Calculated properties

According to PBEsol, the (110) surface of CeO [Fm-3m] (12.2 Å film) has a surface formation energy of 1.77 J/m².